Computed values

Q: What does PBEsol give for a (0001)-oriented surface of Ag8Cu [R-3, no. 148] (6.9 Å thick film) (remark: doubtful)?
A: The density of states N(E) averaged over approximately EF ± 0.2 eV is 0.260 states/eV per atom.

Q: What does r²SCAN-L give for a (010)-oriented surface of As5Sc6Se [C2/m, no. 12] (17.2 Å thick film)?
A: The density of states N(E) averaged over approximately EF ± 0.2 eV is 0.304 states/eV per atom.

Task: estimate the r2SCAN result for the (100) surface of Ca2Pd2Au3 [C2/m] (13.4 Å film).
Answer: density of states N(E) averaged over approximately EF ± 0.2 eV 0.339 states/eV per atom

Q: What does r²SCAN+D3(BJ) give for a sheet of AgSb2Te4 [R-3m, no. 166] (1L)?
A: The density of states N(E) averaged over approximately EF ± 0.2 eV is 0.418 states/eV per atom.

Task: estimate the r2SCAN result for a (110)-oriented surface of Ni3RuY4 [P4/mmm, no. 123] (9.5 Å thick film).
Answer: density of states N(E) averaged over approximately EF ± 0.2 eV 0.683 states/eV per atom

Task: estimate the HSE06 result for the (101) surface of NbPd [P4/mmm] (13.8 Å film).
Answer: density of states N(E) averaged over approximately EF ± 0.2 eV 0.624 states/eV per atom

Task: estimate the HSE12s result for a (101)-oriented surface of Cr4V5Zn [P4/mmm, no. 123] (8.6 Å thick film).
Answer: density of states N(E) averaged over approximately EF ± 0.2 eV 0.541 states/eV per atom

Task: estimate the LDA result for CrGa2S4 [P-3m1, no. 164].
Answer: density of states N(E) averaged over approximately EF ± 0.2 eV 0.236 states/eV per atom, spin polarization P close to the Fermi level -84.71 % and maximum local spin moment 1.922 μ_B

Task: estimate the PBEsol result for a (100)-oriented surface of InPt2Ti2 [P4/mbm, no. 127] (11.0 Å thick film).
Answer: density of states N(E) averaged over approximately EF ± 0.2 eV 1.073 states/eV per atom

Q: What does PBEsol give for AlCCrTa [P63mc, no. 186]?
A: The density of states N(E) averaged over approximately EF ± 0.2 eV is 0.557 states/eV per atom, the modulus of rigidity (Hill average) is 132.6 GPa, the Young's modulus (Voigt–Reuss–Hill average) is 324.7 GPa, the C11 is 362.5 GPa, the C12 is 97.13 GPa and the C13 is 130.3 GPa.

Q: What does HSE06 give for a (11-20)-oriented surface of Fe3Ga2 [R-3m, no. 166] (4.0 Å thick film) (remark: doubtful: the cells may be in different spin or electronic states, so their differences needn't come from the stated change)?
A: The density of states N(E) averaged over approximately EF ± 0.2 eV is 0.267 states/eV per atom, the spin polarization P close to the Fermi level is 8.05 % and the maximum local spin moment is 3.205 μ_B.

Task: estimate the SCAN+rVV10 result for the (11-20) surface of Mg3Pd [P63/mmc] (4.6 Å film) (remark: doubtful).
Answer: density of states N(E) averaged over approximately EF ± 0.2 eV 0.426 states/eV per atom

Q: What does r2SCAN give for the (110) surface of Fe4ZnGa [C2/m] (3.5 Å film)?
A: The density of states N(E) averaged over approximately EF ± 0.2 eV is 0.839 states/eV per atom and the spin polarization P close to the Fermi level is -47.35 %.

Task: estimate the PBEsol result for Mg2Sc2Zr [I4/mmm, no. 139].
Answer: density of states N(E) averaged over approximately EF ± 0.2 eV 0.956 states/eV per atom, modulus of rigidity (Hill average) 34.14 GPa, Young's modulus (Voigt–Reuss–Hill average) 84.85 GPa, C11 109.2 GPa, C12 15.21 GPa and C13 42.63 GPa

Q: What does r2SCAN give for a (010)-oriented surface of InRh2Y2 [Immm, no. 71] (8.7 Å thick film)?
A: The density of states N(E) averaged over approximately EF ± 0.2 eV is 0.670 states/eV per atom.

Task: estimate the HSE06 result for a (10-10)-oriented surface of Ca2Ir3V [P63/mmc, no. 194] (4.7 Å thick film).
Answer: density of states N(E) averaged over approximately EF ± 0.2 eV 0.639 states/eV per atom

Q: What does HSE06 give for a (100)-oriented surface of BaCuPdSb2 [P4/nmm, no. 129] (7.0 Å thick film)?
A: The density of states N(E) averaged over approximately EF ± 0.2 eV is 0.572 states/eV per atom.

Task: estimate the HISS result for a (110)-oriented surface of MgPt8 [I4/mmm, no. 139] (5.9 Å thick film).
Answer: density of states N(E) averaged over approximately EF ± 0.2 eV 0.580 states/eV per atom

Q: What does rVV10 give for a sheet of Se8Sn2TaZr [P2/m, no. 10] (2L) (remark: doubtful: the cells may differ in a second way, such as a distortion that only some of them made, so their differences needn't come from the stated change)?
A: The density of states N(E) averaged over approximately EF ± 0.2 eV is 0.181 states/eV per atom.

Task: estimate the LDA result for B19′ NiTi.
Answer: density of states N(E) averaged over approximately EF ± 0.2 eV 0.760 states/eV per atom and average vF 1.977 10⁵ m/s

Task: estimate the PBEsol result for a (110) film of TaNiGa (about 12 Å thick, with Sn for the outermost Ga).
Answer: density of states N(E) averaged over approximately EF ± 0.2 eV 0.703 states/eV per atom

Q: What does r²SCAN+SOC give for Mn5ZnGa2 [I4/mmm]?
A: The density of states N(E) averaged over approximately EF ± 0.2 eV is 0.742 states/eV per atom, the maximum local spin moment is 3.217 μ_B and the maximum absolute site-resolved orbital moment m_orb is 0.002 μ_B.

Q: What does HSEsol give for SnTi3 [Cmcm, no. 63]?
A: The density of states N(E) averaged over approximately EF ± 0.2 eV is 0.648 states/eV per atom.

Task: estimate the vdW-DF3-opt1 result for a (110)-oriented surface of Al4NiPtRu2 [P4/mmm, no. 123] (6.4 Å thick film).
Answer: density of states N(E) averaged over approximately EF ± 0.2 eV 0.459 states/eV per atom

Task: estimate the HSE06 result for GdLa2O3 [P-3m1, no. 164].
Answer: density of states N(E) averaged over approximately EF ± 0.2 eV 0.383 states/eV per atom, spin polarization P close to the Fermi level -1.42 % and maximum local spin moment 6.991 μ_B

Task: estimate the PBEsol result for the (010) surface of Ga3NAsSb [Imm2] (7.8 Å film) (remark: doubtful: the k-mesh, or the interpolation on it, may be too coarse).
Answer: density of states N(E) averaged over approximately EF ± 0.2 eV 0.224 states/eV per atom

Q: What does WC give for FeGa2Al6 [P-62m]?
A: The density of states N(E) averaged over approximately EF ± 0.2 eV is 0.292 states/eV per atom, the spin polarization P close to the Fermi level is 8.67 % and the maximum local spin moment is 0.420 μ_B.

Q: What does PBEsol give for a (11-20)-oriented surface of ordered Mg1.5Zn1.5La [R3m, no. 160] (12.5 Å thick film)?
A: The density of states N(E) averaged over approximately EF ± 0.2 eV is 0.649 states/eV per atom.

Task: estimate the rVV10 result for a sheet of Zr2SeTe3 [P-3m1] (2 layers).
Answer: density of states N(E) averaged over approximately EF ± 0.2 eV 0.206 states/eV per atom

Task: estimate the r2SCAN result for a (10-10)-oriented surface of Ag2AlY4Zn [R-3m, no. 166] (4.4 Å thick film).
Answer: density of states N(E) averaged over approximately EF ± 0.2 eV 1.003 states/eV per atom

Task: estimate the mBEEF result for a (001)-oriented surface of AlCoTi [Cmcm, no. 63] (6.0 Å thick film).
Answer: density of states N(E) averaged over approximately EF ± 0.2 eV 0.804 states/eV per atom

Task: estimate the r²SCAN+D3(BJ) result for a sheet of NbSSe3W [Pmn21, no. 31] (4L).
Answer: density of states N(E) averaged over approximately EF ± 0.2 eV 0.409 states/eV per atom